First-principles data

According to transition-state theory on optB88-vdW//r²SCAN+rVV10 (no better than guessing on published processes), the initial uptake of dicarbonyl(cyclopentadienyl)cobalt after the inhibitor aniline (100 Pa; a layer with a one-molecule gap in each cell wherever it stays) on bare Ru(0001) against SiOCH (modelled by methylated amorphous SiO2 with 2.8 Si-CH3 and 1.4 OH per nm²) (precursor gas at 10 Pa) (remark: r2SCAN+rVV10 missed its lab check on sticking probabilities; first steps on ideal surfaces, not a film's selectivity; one patch of a glass that a learned potential made; the slab may have a lower form; this approach missed its lab check on selectivity; uptake on Ru(0001) may be too high; uptake on SiOCH is rough) has a log10 of the uptake selectivity for Ru(0001) over SiOCH (ratio of rates) at 150 °C of 15.0, a log10 of the uptake selectivity for Ru(0001) over SiOCH (ratio of rates) at 250 °C of 12.6 and a log10 of the uptake selectivity for Ru(0001) over SiOCH (ratio of rates) at 350 °C of 11.3.